First-principles data

harmonic transition-state theory on r²SCAN+rVV10//rev-vdW-DF2 predicts that the reaction Al(iPr-amd)(C2H5)* → Al(iPr-amd)* + C2H5* on Al/Cu-terminated η2-CuAl(001) (axes b < c < a) (iPr-amd: N,N'-diisopropylacetamidinate) (remark: the same calculation in rev-vdW-DF2 missed its lab check on barriers) has a decadic logarithm of the forward rate coefficient in s⁻¹ at 200 °C of 4.0, a decadic logarithm of the forward rate coefficient in s⁻¹ at 300 °C of 6.2, a decadic logarithm of the forward rate coefficient in s⁻¹ at 400 °C of 7.7 and a log10 k_b (s⁻¹ per site, unit coverages) at 300 °C of 10.5.
DFT-r2SCAN predicts that palladium monosilicide (Pnma) (MnP-type, b < a < c, uniaxial tension along [001], all other stress components relaxed) has a transverse strain along [100] at 1% tensile strain of 0.0 %, a transverse strain along [100] at 2.5% tensile strain of -0.1 %, a transverse strain along [100] at 5% tensile strain of 0.4 %, a transverse strain along [100] at 7.5% tensile strain of 0.0 %, a transverse strain along [100] at 10% tensile strain of -0.4 % and a transverse strain along [100] at 12.5% tensile strain of -0.9 %.
PBE0-D3(BJ)//ωB97X-D3(BJ) predicts that the gas-phase oxidative addition of N2H4 to Rh(CH2CHCH2)(CO)2 to form Rh(CH2CHCH2)(NH2)2(CO)2 (remark: the same calculation in ωB97M-V missed its lab check on activation energies; spin-contaminated) has an activation enthalpy ΔH‡ at 298 K for the singlet pathway from isolated reactants of 191.6 kJ/mol.
RPBE//rev-vdW-DF2 predicts that the reaction Al(EtCp)Cl2* → AlCl2* + (EtCp)* on Al/Co-terminated CoAl(110) (remark: an adsorbate's ring lies on the surface, and has nearly left its metal; the program warned about an electronic state) has an activation barrier relative to the adsorbed reactant of 0.30 eV.
LAK on r²SCAN geometries predicts that an O atom (bonded to 2 Ga and 1 Zn; 2.69 Å from the defect) at an O vacancy holding one H (charge -1; as H on metal; the missing O was bonded to 1 In, 1 Ga and 1 Zn; nearest metals Ga at 1.6 Å, In at 1.9 Å, Zn at 1.9 Å, Ga at 3.2 Å and In at 3.5 Å) in a-InGaZnO4 cooled at a rate of 3 × 10¹² K/s (remark: such values missed their lab check; a learned potential made the glass; metals trap two of the electrons, and in HSE06 such forms are almost never as stable as charge +1; includes a lasting rearrangement of the glass) has a ¹⁷O QCC (C_Q) of 5.48 MHz.
HSE06 on r²SCAN geometries predicts that brittle cleavage parallel to the (111) crystallographic plane of magnesium aluminum oxide (Fd-3m) (spinel structure, a corrugated cut whose sides interlock by 0.65 Å, with Mg outermost on one side and O on the other) (remark: not checked against measurements; may depend on the slab's thickness) has a relaxed cleavage energy (sum over both faces, 1×1 cell) of 5.37 J/m^2.
r²SCAN on HSE06 geometries predicts that Cd on Mg's site in MgO (Fm-3m) (charge +1, spin 1/2, about D2h symmetry, nucleus: O with 5 Mg at 2.09 to 2.15 Å and 1 Cd at 2.17 Å, 3.04 Å from the atom with the most spin, mean of 2 alike) (remark: in a test radical the isotropic part was over 25% off the all-electron value) has an a_iso(¹⁷O) of -23.2 MHz and an anisotropic part b of the ¹⁷O hyperfine interaction (A∥ = a_iso + 2b) of -23.0 MHz.
LC-ωPBE predicts that an N dangling bond (backed by three Ga) near the interface of Si3N4 on the polar faces of GaN (0.9 Å into the GaN from interface 2, the N face, (000-1), of GaN against Si3N4, total charge 0, reaction: N• + H2 → N-H + H) (remark: one path at one site in one model; an end point may not be fully relaxed; not checked against measurements) has a ΔE_rxn (separated reactants → separated products) of -0.46 eV.